Computed values

* amorphous AlO$_{x}$N$_{y}$ (O:N = 89:11): r²SCAN with HSE06's shift (remark: a learned potential made the glass) calculated Tauc gap 4.96 eV, refractive index at 633 nm 1.729
* amorphous Si$_{0.55}$Al$_{0.45}$O$_{1.775}$: r²SCAN with HSE06's shift (remark: a learned potential made the glass) calculated Tauc gap 6.38 eV, refractive index at 633 nm 1.546
* amorphous SiAlO$_{x}$N$_{y}$ (Si:Al = 66:34, O:N = 40:60): r²SCAN with HSE06's shift (remark: a learned potential made the glass) calculated Tauc gap 4.93 eV, refractive index at 633 nm 1.863
* amorphous Ti$_{0.61}$Hf$_{0.19}$Nb$_{0.15}$Ga$_{0.05}$O$_{2.05}$: r²SCAN with HSE06's shift (remark: a learned potential made the glass) calculated Tauc gap 4.04 eV, refractive index at 633 nm 2.353